According to GAM, a HfAg(001) slab (P4/nmm, no. 129) (film thickness 13.1 Å) has a surface energy γ of 3.30 J/m^2. According to DFT-r2SCAN, a Mn<sub>2</sub>Rh<sub>3</sub>Ge(11-20) slab (P-3m1, no. 164) (film thickness 8.5 Å) has a surface energy γ of 1.90 J/m^2. At the DFT-r2SCAN level, the (101) surface of Zr4ZnSb (P4/mcc) (8.6 Å film) shows a surface energy γ of 1.50 J/m^2. At the DFT-HSE06 level, the (100) surface of MoSi2-type Au2Al (I4/mmm) (11.7 Å film) (remark: doubtful: it includes the strain energy of another functional's geometry) shows a surface energy γ of 1.25 J/m^2. At the DFT-PBEsol level, an Ag<sub>2</sub>GeTe<sub>3</sub>(110) slab (Cmc2<sub>1</sub>, no. 36) (film thickness 19.8 Å) shows a surface energy γ of 0.24 J/m^2. At the DFT-PBEsol level, a tetragonal YOCl(100) slab (P4/nmm, no. 129) (film thickness 9.7 Å) shows a surface energy γ of 0.85 J/m^2. According to DFT-r2SCAN, a Sc<sub>2</sub>GeTe<sub>4</sub>(100) slab (I-4m2, no. 119) (film thickness 5.8 Å) has a surface energy γ of 0.20 J/m^2. According to DFT-PBEsol, a Nb<sub>2</sub>RuCo<sub>3</sub>(10-10) slab (P6<sub>3</sub>/mmc, no. 194) (film thickness 4.1 Å) has a surface energy γ of 2.91 J/m^2. According to SCAN+rVV10, an ordered BeSn<sub>0.5</sub>Si<sub>0.5</sub>P<sub>2</sub>(100) slab (I-4, no. 82) (film thickness 5.2 Å) (remark: doubtful: it includes the strain energy of another functional's geometry) has a surface energy γ of 1.13 J/m^2. At the DFT-PBEsol level, an Y<sub>3</sub>Ni<sub>2</sub>Zn(101) slab (P4/mmm, no. 123) (film thickness 6.5 Å) shows a surface energy γ of 1.55 J/m^2. According to vdW-DF3-opt1, a LiTlSe<sub>2</sub>(110) slab (I-42d, no. 122) (film thickness 6.3 Å) (remark: doubtful: it includes the strain energy of another functional's geometry) has a surface energy γ of 0.46 J/m^2. According to DFT-PBEsol, a HfH<sub>2</sub>Se<sub>2</sub>(010) slab (C2/m, no. 12) (film thickness 11.4 Å) has a surface energy γ of 0.51 J/m^2. According to HISS+SOC, a BaPdP(11-20) slab (P6<sub>3</sub>/mmc, no. 194) (film thickness 10.4 Å) (remark: doubtful: it includes the strain energy of another functional's geometry) has a surface energy γ of 0.88 J/m^2. According to CHGNet 0.3.0 (machine-learned potential), a Pb<sub>2</sub>PdCl<sub>6</sub>(001) slab (P2<sub>1</sub>/c, no. 14) (film thickness 4.0 Å) has a surface energy γ of 0.04 J/m^2. According to DFT-HSE06, an Ag<sub>2</sub>GeSSe<sub>2</sub>(010) slab (Cmc2<sub>1</sub>, no. 36) (film thickness 7.1 Å) has a surface energy γ of 0.16 J/m^2. According to DFT-PBEsol, a tetragonal NaBH<sub>4</sub>(001) slab (P4<sub>2</sub>/nmc, no. 137) (film thickness 11.6 Å) has a surface energy γ of 0.16 J/m^2. According to HISS+SOC, a BaSn<sub>2</sub>O<sub>3</sub>(110) slab (C2/c, no. 15) (film thickness 5.0 Å) (remark: doubtful: it includes the strain energy of another functional's geometry) has a surface energy γ of 0.21 J/m^2. According to BLYP, the (100) facet of Bi2CuY (#129) (slab thickness = 9.0 Å) (remark: doubtful: it includes the strain energy of another functional's geometry) has a surface energy γ of 0.38 J/m^2. At the DFT-HSE06 level, a CaNi<sub>4</sub>Ge<sub>6</sub>(001) slab (I-42m, no. 121) (film thickness 13.1 Å) (remark: doubtful: it includes the strain energy of another functional's geometry) shows a surface energy γ of 0.67 J/m^2. At the DFT-PBEsol level, a U<sub>2</sub>SbN<sub>2</sub>(100) slab (I4/mmm, no. 139) (film thickness 5.7 Å) shows a surface energy γ of 1.64 J/m^2. At the PET-OMAD-S (machine-learned potential) level, the (010) surface of Sc5AlN6 (Cmmm) (19.8 Å film) shows a surface energy γ of 1.22 J/m^2. At the r2SCAN+D3(BJ) level, an ordered CdS<sub>0.5</sub>Te<sub>0.5</sub>(100) slab (Pmn2<sub>1</sub>, no. 31) (film thickness 6.5 Å) shows a surface energy γ of 0.46 J/m^2. At the PET-OMat-S (machine-learned potential) level, the (100) facet of Z phase (TaCrN) (film thickness 7.5 Å) shows a surface energy γ of 2.89 J/m^2. At the r2SCAN+SOC level, a TaSnSe<sub>2</sub>(11-20) slab (P-6m2, no. 187) (film thickness 5.1 Å) shows a surface energy γ of 0.86 J/m^2. According to DFT-PBEsol, a PdAl<sub>4</sub>Si(110) slab (I4<sub>1</sub>/amd, no. 141) (film thickness 10.5 Å) has a surface energy γ of 1.18 J/m^2. According to DFT-PBEsol, a GaAs(100) slab (P4<sub>2</sub>/mnm, no. 136) (film thickness 17.3 Å) has a surface energy γ of 0.44 J/m^2. Experiment gives GaAs (zinc-blende, F-43m) a surface energy of 0.86 J/m² ((110) face). At the PET-OMat-S (machine-learned potential) level, a CaIrCoSi<sub>2</sub>(100) slab (I-4m2, no. 119) (film thickness 4.0 Å) shows a surface energy γ of 1.66 J/m^2. At the DFT (LDA) level, a Zr<sub>2</sub>VN<sub>3</sub>(010) slab (Immm, no. 71) (film thickness 4.5 Å) (remark: doubtful: it includes the strain energy of another functional's geometry) shows a surface energy γ of 1.68 J/m^2. According to DFT-PBEsol, a LaSb(110) slab (P4/mmm, no. 123) (film thickness 17.5 Å) has a surface energy γ of 0.77 J/m^2. According to r2SCAN+SOC, an Au<sub>2</sub>In<sub>2</sub>SnBi(11-20) slab (R3m, no. 160) (film thickness 9.3 Å) (remark: doubtful: it includes the strain energy of another functional's geometry) has a surface energy γ of 0.55 J/m^2. According to WC, a Ga<sub>5</sub>NPAs<sub>3</sub>(010) slab (Imm2, no. 44) (film thickness 7.6 Å) (remark: doubtful: it includes the strain energy of another functional's geometry) has a surface energy γ of 0.68 J/m^2. At the r2SCAN+SOC level, a ScZr<sub>4</sub>Cu(110) slab (P4/mmm, no. 123) (film thickness 8.9 Å) (remark: doubtful: it includes the strain energy of another functional's geometry) shows a surface energy γ of 1.55 J/m^2.